Simulation summary

r²SCAN+rVV10 gives the reaction Hf* + 4 F* + SiI4(g) → Hf vacancy + HfF3I(g) + SiFI3(g) at a top Hf atom (originally bonded to already come out onto the surface, 6.3 Å from its site, and has 6 F) on surface-fluorinated monoclinic HfO2(-111) (F coverage: 18.3 atoms/nm²) (surface: rebuilt, cell area: 1.31 nm²) (remark: this method missed its lab check on which materials etch; the surface has many rebuilt forms, and lower ones may exist; the surface is metastable, as it has a lower form) a ΔE_rxn per atom removed (overall reaction) of 2.59 eV.
r²SCAN+rVV10 gives the reaction Zr* + 4 F* + 2 Zn(C2H5)2(g) → ZrF2(C2H5)2(g) + 2 ZnF(C2H5)(g) at the added Zr atom (originally bonded to 6 F) on β-ZrF4(100) slab with one ZrF4 unit added (1.54 nm² supercell) (remark: this method missed its lab check on which materials etch) a ΔE_rxn per atom removed (overall reaction) of 4.37 eV.
rev-vdW-DF2//r²SCAN+rVV10 gives the reaction Al* + 3 F* + 3 Hacac(g) → Al(acac)3(g) + 3 HF(g) at the added Al atom (originally bonded to 5 F) on defective α-AlF3(01-12) surface with one AlF3 added as an ad-unit (1.92 nm² supercell) (remark: r2SCAN+rVV10 missed its lab check on which materials etch) a ΔE_rxn per atom removed (overall reaction) of 1.95 eV.
HSE06-D3(BJ)//r²SCAN+rVV10 predicts that the reaction Zr* + 4 F* + CH4(g) → Zr vacancy + ZrF3(CH3)(g) + HF(g) at a top Zr atom (originally bonded to 6 F) on β-ZrF4(100) slab (1.54 nm² supercell) (remark: r2SCAN+rVV10 missed its lab check on which materials etch) has a ΔE_rxn per atom removed (overall reaction) of 5.36 eV.
RPBE//r²SCAN+rVV10 gives the reaction Hf* + 4 F* + 3 H2(g) → Hf vacancy + HfH3F(g) + 3 HF(g) at a top Hf atom (originally bonded to 6 F) on amorphous HfF4 (1.39 nm² cell) (remark: r2SCAN+rVV10 missed its lab check on which materials etch; one site of one small amorphous model) a ΔE_rxn per atom removed (overall reaction) of 7.19 eV.
HSE06-D3(BJ)//r²SCAN+rVV10 gives the reaction Al* + 3 F* + Zn(C2H5)2(g) → Al vacancy + AlF2(C2H5)(g) + ZnF(C2H5)(g) at a top Al atom (originally bonded to 3 O and 3 F) on fluorinated α-Al2O3(0001), with 15.3 F per nm² (1.37 nm² cell) (remark: r2SCAN+rVV10 missed its lab check on which materials etch) a ΔE_rxn per atom removed (overall reaction) of 5.12 eV.
rev-vdW-DF2//r²SCAN+rVV10 gives the reaction Ga* + 3 F* + 2 SiCl4(g) → Ga vacancy + GaFCl2(g) + 2 SiFCl3(g) at a top Ga atom (originally bonded to 5 F) on amorphous form of GaF3 (1.39 nm² supercell) (remark: r2SCAN+rVV10 missed its lab check on which materials etch; one site of one small amorphous model) a ΔE_rxn per atom removed (overall reaction) of 0.73 eV.
RPBE//r²SCAN+rVV10 predicts that the reaction In* + 3 F* + Hhfac(g) → In vacancy + InF2(hfac)(g) + HF(g) at a top In atom (originally bonded to 3 O and 3 F) on fluorinated (111) facet of bixbyite In2O3 carrying 3.4 F per square nanometre (1.78 nm² supercell) (remark: r2SCAN+rVV10 missed its lab check on which materials etch) has a ΔE_rxn per atom removed (overall reaction) of 3.39 eV.
ωB97M-V//r²SCAN+rVV10 predicts that the etch reaction InF3(s) + 3 HNMe2(g) → In(NMe2)3(g) + 3 HF(g) of bulk InF3 [R-3c] (remark: only r2SCAN+rVV10 has a lab check's verdict) has a ΔE_rxn per atom removed (overall reaction) of 5.25 eV.
HSE06-D3(BJ)//r²SCAN+rVV10 gives the reaction Mg* + 2 Cl* + 2 H(Me2amd)(g) → Mg vacancy + Mg(Me2amd)2(g) + 2 HCl(g) (Me2amd = N,N'-dimethylacetamidinate) at a top Mg atom (originally bonded to 5 Cl) on MgCl2(10-14) (1.56 nm² supercell) (remark: r2SCAN+rVV10 missed its lab check on which materials etch) a ΔE_rxn per atom removed (overall reaction) of 4.08 eV.
ωB97M-V//r²SCAN+rVV10 gives the etch reaction LaF3(s) + 3 HCOOH(g) → La(HCOO)3(g) + 3 HF(g) of bulk solid phase of LaF3 [P-3c1] (remark: only r2SCAN+rVV10 has a lab check's verdict) a ΔE_rxn per atom removed (overall reaction) of 4.41 eV.